* TaNbN2 (Imm2), neutral vacant N site, 32-atom cell, from the pure elements: r2SCAN (remark: doubtful: it includes the strain energy of another functional's geometry) E_f 5.00 eV
* Janus SnSSe (P3m1), sheet, 4 layers: r2SCAN+rVV10 (remark: doubtful) electron affinity 5.11 eV
* Al2AsP (P4/mmm): PBEsol incompressibility 99 GPa
* P-AuBr, substitutional Cd on the Au site, under +1.2% of biaxial strain in the (001) plane, 12.5% Cd: PBE+D3(BJ) a 4.257 angstrom, unit-cell edge length c 12.55 angstrom, average distance from the dopant site to its 2 nearest neighbors 2.942 angstrom, per-atom volume change ΔV/V0 3.202 %
* In2AlGaS6 (R3): PBEsol theoretical largest Eg near the Fermi energy 0.904 eV, theoretical HOMO-LUMO gap 0.904 eV
* Bi2Sb2Te5Se (Cm): PBE min. internuclear distance 2.875 angstrom
* IrPt3Si4 (Pm), neutral Si-on-Pt antisite (site 3 of 3), 32-atom cell: PBE density of states N(E) averaged over approximately EF ± 0.4 eV 0.262 states/eV per atom
* (11-20) Ga5P4As surface (R3m), 7.8 Å film: r2SCAN electron affinity 4.11 eV